(0001) D019 MoCo$_3$ surface, 4.0 Å film | PBEsol | surface energy: 2.9 J/m^2
Ba-Sr-Ca compound Ba$_7$Sr$_4$Ca (P-3m1, #164), (10-10) surface plane, 17.5 Å film | PET-MAD-S 1.6 (machine-learned potential) | surface energy: 0.4 J/m^2
Mg-Pd-Sn compound Mg$_2$Pd$_3$Sn (P-3m1, #164), (10-10) surface plane, 11.7 Å film | HSE06 (remark: doubtful: it includes the strain energy of another functional's geometry) | surface energy: 1.1 J/m^2
Hf$_3$Se$_4$ (hafnium selenide) (C2/m, #12), (001) surface plane, 11.8 Å film | PET-OMat-S (machine-learned potential) | surface energy: 1.2 J/m^2